DFT results

| Formula | Space group | Case | Method | Remark | Result |
|---|---|---|---|---|---|
| Sr2Al2O5 | Ima2 | O_i defect | r2SCAN, against HSE06's band edges | - | energy separation between the deepest defect level and the nearest band edge 1.49 eV |
| Sr5Sb2O2 | Ima2 | N_O defect | r2SCAN+rVV10, against HSE06's band edges | - | energy separation between the deepest defect level and the nearest band edge 0.48 eV; dopant acceptor level above the VBM 0.48 eV |
| MgHg4S5 | I-4m2 | Ni_i defect | r2SCAN+rVV10, against HSE06's band edges | - | energy separation between the deepest defect level and the nearest band edge 0.36 eV |
| Bi2GeS4 | R-3m | H_i defect | r2SCAN+rVV10, against HSE06's band edges | - | energy separation between the deepest defect level and the nearest band edge 0.01 eV; donor CTL below the CB minimum 0.01 eV; acceptor energy level EA measured from the top of the valence band 1.22 eV; formation energy of interstitial H⁺ with the Fermi level at the valence band maximum 0.08 eV |
| W(N3)6 | P-3 | C on N's site | r2SCAN+rVV10, against HSE06's band edges | - | energy separation between the deepest defect level and the nearest band edge 1.27 eV; donor CTL below the CB minimum 1.47 eV; dopant acceptor level above the VBM 1.45 eV |
| tetragonal Zn2TiO4 | - | Zn_i defect | r2SCAN, against HSE06's band edges | - | energy separation between the deepest defect level and the nearest band edge 0.68 eV |
| ZrSnO4 | Cmmm | Cu_i defect | r2SCAN, against HSE06's band edges | - | energy separation between the deepest defect level and the nearest band edge 1.54 eV |
| pyrochlore Sc2Ge2O7 | - | Al_i defect | r2SCAN, against HSE06's band edges | - | energy separation between the deepest defect level and the nearest band edge 1.42 eV |
| Ca2Ta2O7 | Fd-3m | Ga_i defect | r2SCAN, against HSE06's band edges | - | energy separation between the deepest defect level and the nearest band edge 0.80 eV |
| Sr4Sn4O11 | P1 | interstitial Al | r2SCAN, against HSE06's band edges | - | energy separation between the deepest defect level and the nearest band edge 0.85 eV |
| α-SnWO4 | - | Sb_i defect | r2SCAN, against HSE06's band edges | - | energy separation between the deepest defect level and the nearest band edge 0.79 eV |
| SnGe3O8 | Immm | N_O defect | r2SCAN, against HSE06's band edges | - | energy separation between the deepest defect level and the nearest band edge 1.00 eV; dopant acceptor level above the VBM 2.28 eV |
| Ga7AlO12 | P-1 | Mg_i defect | r2SCAN, against HSE06's band edges | - | energy separation between the deepest defect level and the nearest band edge 0.55 eV |
| Cu2ZnGeTe3S | Cm | interstitial H | r2SCAN+rVV10, against HSE06's band edges | - | energy separation between the deepest defect level and the nearest band edge 0.05 eV; donor CTL below the CB minimum 0.05 eV; acceptor energy level EA measured from the top of the valence band 0.44 eV; formation energy of interstitial H⁺ with the Fermi level at the valence band maximum 1.41 eV |
| MgHg2CdSe4 | I-42m | Ni_i defect | r2SCAN+rVV10, against HSE06's band edges | - | energy separation between the deepest defect level and the nearest band edge 0.38 eV |
| Ag2HgSiTe2Se2 | C2 | Sb_Te defect | r2SCAN+rVV10, against HSE06's band edges | - | energy separation between the deepest defect level and the nearest band edge 0.40 eV; acceptor energy level EA measured from the top of the valence band 0.60 eV; classical energy barrier to non-radiative capture at the defect 0.31 eV; E_peak of the acceptor emission 0.44 eV |
| AlAsO4 | I-4 | Be_Al defect | r2SCAN+rVV10, against HSE06's band edges | - | energy separation between the deepest defect level and the nearest band edge 2.93 eV; dopant acceptor level above the VBM 2.93 eV |
| BaNd2S4 | Pnma | P on S's site | r2SCAN+rVV10, against HSE06's band edges | 4f levels left out | energy separation between the deepest defect level and the nearest band edge 0.97 eV; donor CTL below the CB minimum 1.49 eV; dopant acceptor level above the VBM 0.97 eV |
| Ba3TaAs3O | Pnma | K_Ba defect | r2SCAN+rVV10, against HSE06's band edges | - | energy separation between the deepest defect level and the nearest band edge 0.24 eV; acceptor energy level EA measured from the top of the valence band 0.24 eV |
| Bi7RhBr8 | P2_1/c | H_i defect | r2SCAN+rVV10, against HSE06's band edges | - | energy separation between the deepest defect level and the nearest band edge 0.63 eV; donor CTL below the CB minimum 0.63 eV; acceptor energy level EA measured from the top of the valence band 0.68 eV; formation energy of interstitial H⁺ with the Fermi level at the valence band maximum 0.56 eV |
| KPrF4 | Pnma | H_i defect | r2SCAN+rVV10, against HSE06's band edges | 4f levels left out | energy separation between the deepest defect level and the nearest band edge 3.32 eV; donor CTL below the CB minimum 3.32 eV; acceptor energy level EA measured from the top of the valence band 6.22 eV; formation energy of interstitial H⁺ with the Fermi level at the valence band maximum -3.42 eV |
| AgGaTeSe | I2_12_12_1 | H_i defect | r2SCAN+rVV10, against HSE06's band edges | - | energy separation between the deepest defect level and the nearest band edge 0.33 eV; donor CTL below the CB minimum 0.33 eV; acceptor energy level EA measured from the top of the valence band 0.99 eV; formation energy of interstitial H⁺ with the Fermi level at the valence band maximum 0.88 eV |
| ZnAlAsSe | R3m | Ge_As defect | r2SCAN, against HSE06's band edges | - | energy separation between the deepest defect level and the nearest band edge 0.71 eV; dopant acceptor level above the VBM 0.71 eV |
| SiB3 | Imma | Al_i defect | r2SCAN, against HSE06's band edges | - | energy separation between the deepest defect level and the nearest band edge 1.02 eV |